With r2SCAN+rVV10 shifted to the HSE06 gap, we obtain for the rubidium zirconium sulfide Rb3ZrS3 (space group C2/m, No. 12) a refractive index at 589 nm (at 16° from a) of 1.70, a refractive index at 589 nm (along b) of 2.04 and a refractive index at 589 nm (at 28° from c) of 2.43.
With r2SCAN shifted to the HSE06 gap, we obtain for the tantalum vanadium oxide TaVO5 (space group P2_1/c, No. 14) a refractive index at 589 nm (at 4° from c) of 2.12, a refractive index at 589 nm (nearly perpendicular to the bc plane) of 2.12 and a refractive index at 589 nm (along b) of 2.14.
Calculations on C2H8Cl5Hg2N (space group P2_1/c, No. 14) with r2SCAN+rVV10 shifted to the HSE06 gap yield a refractive index at 589 nm (at 6° from c) of 1.80, a refractive index at 589 nm (along b) of 1.81 and a refractive index at 589 nm (nearly perpendicular to the bc plane) of 1.92.
With r2SCAN+rVV10 shifted to the HSE06 gap, we obtain for C13H11Cl2NO4 (space group P-1, No. 2) a refractive index at 589 nm (at 44° from a) of 1.66, a refractive index at 589 nm (at 39° from b) of 1.87 and a refractive index at 589 nm (at 52° from b) of 2.33.
Calculations on the magnesium tin iodide MgSnI4 (space group C2/m, No. 12) with r2SCAN+rVV10 shifted to the HSE06 gap yield a refractive index at 589 nm (at 17° from a) of 2.45, a refractive index at 589 nm (along b) of 2.57 and a refractive index at 589 nm (at 11° from c) of 2.64.
With r2SCAN+rVV10 shifted to the HSE06 gap, we obtain for C8H10N6O2 (space group P2_1/c, No. 14) a refractive index at 589 nm (at 32° from a) of 1.53, a refractive index at 589 nm (along b) of 1.71 and a refractive index at 589 nm (at 28° from c) of 2.22.
With r2SCAN+U shifted to the HSE06 gap, we obtain for the manganese niobium fluoride MnNbF6 (space group P-1, No. 2) a refractive index at 589 nm (at 28° from b) of 1.54, a refractive index at 589 nm (at 57° from a) of 1.56 and a refractive index at 589 nm (at 42° from c) of 1.56.
Calculations on Sr3FeO4F (space group I4/mcm, No. 140) with r2SCAN+U shifted to the HSE06 gap yield a refractive index at 589 nm (across c) of 1.86 and a refractive index at 589 nm (along c) of 1.90.
Calculations on CaNiIO6 (space group P312, No. 149) with r2SCAN shifted to the HSE06 gap yield a refractive index at 589 nm (across c) of 2.29 and a refractive index at 589 nm (along c) of 1.94.
Calculations on Na4U3HfN8 (space group R-3m) with r2SCAN shifted to the HSE06 gap yield a refractive index at 589 nm (across c) of 2.84 and a refractive index at 589 nm (along c) of 2.21.
Calculations on the yttrium manganese indium selenide YMnInSe3 (space group Cmcm, No. 63) with r2SCAN+rVV10 shifted to the HSE06 gap yield a refractive index at 589 nm (along a) of 3.29, a refractive index at 589 nm (along b) of 3.25 and a refractive index at 589 nm (along c) of 3.31.
Calculations on the gallium chromium vanadium oxide GaCrV2O6 (space group R3, No. 146) with r2SCAN+U shifted to the HSE06 gap yield a refractive index at 589 nm (across c) of 2.32 and a refractive index at 589 nm (along c) of 2.27.